Computed values

1. tetragonal strontium tin oxide: HSE06, with a core hole and no reference mean O 1s binding energy with a core hole in HSE06 526.41 eV
2. LiNbO3-type ZnSnO3 in R3c: HSE06, with a core hole and no reference mean O 1s binding energy with a core hole in HSE06 526.72 eV